Simulation summary

We ran HSE06+D3(BJ) on interstitial H near the interface of amorphous HfO2 on monolayer WS2 (0.4 Å into the monolayer WS2 from interface 2, bonded to 1 O at charge +1, bonded to 1 Hf at charge -1) (remark: one site in one model; this method missed its lab check) and found that its isotropic W-183 hyperfine coupling constant of the atom with the largest spin density, charge state 0 is 36.9 MHz.
When W on Ga's site with added H near the interface of amorphous SiO2 on β-Ga2O3(-201) (interface 1, 2.6 Å deep in β-Ga2O3) is calculated with DFT-HSE06 (remark: one site in one model; this method missed its lab check), the isotropic W-183 hyperfine coupling constant of the atom with the largest spin density, charge state 0 is -50.6 MHz.
When W on Ga's site with added H near the interface of amorphous Al2O3 on β-Ga2O3(-201) (interface 1, 7.0 Å deep in β-Ga2O3) is calculated with DFT-HSE06 (remark: one site in one model; the passivant doesn't stay bonded at the defect; this method missed its lab check), the isotropic W-183 hyperfine coupling constant of the atom with the largest spin density, charge state +3 is -97.1 MHz.